Computed values

the gas-phase dissociation SiPh(OMe)2⁺ → Si(OMe)2 + Ph⁺ was studied in ωB97M-V//ωB97X-D3(BJ) (remark: not checked against measurements), where its dissociation energy at 0 K equals 4.52 eV. Within optB88-vdW//rev-vdW-DF2, H atom transfer from adsorbed CH2C to the Si-terminated (112) surface of tetragonal MoSi2, leaving CHC* (remark: not checked against measurements; the surface itself rearranges) is found to have a reaction energy (each species adsorbed separately) of -0.11 eV.